Computed values

ab initio molecular dynamics (r2SCAN+rVV10, at a learned potential's melting point) run on NdPtAl3 [I4mm, #107] (remark: with its light atoms made heavier) finished: mean atomic D_liq at the calculated T_m (ab initio MD) = 1.6 10⁻⁵ cm²/s
ab initio molecular dynamics (r2SCAN, at a learned potential's melting point) run on CsCaBi [P4/nmm, #129] (remark: with its light atoms made heavier) finished: mean atomic D_liq at the calculated T_m (ab initio MD) = 4.0 10⁻⁵ cm²/s
ab initio molecular dynamics (r2SCAN, at a learned potential's melting point) run on CsCl-type LiTl (remark: with its light atoms made heavier) finished: mean atomic D_liq at the calculated T_m (ab initio MD) = 1.2 10⁻⁵ cm²/s